gaseous ClNO2, name: nitryl chloride; ωB97M-V//ωB97X-D3(BJ); Cl 3p content of the strongly stretched anion's excess-electron orbital 84 %; O 2p content of the strongly stretched anion's excess-electron orbital 6 %; N 2p content of the strongly stretched anion's excess-electron orbital 4 %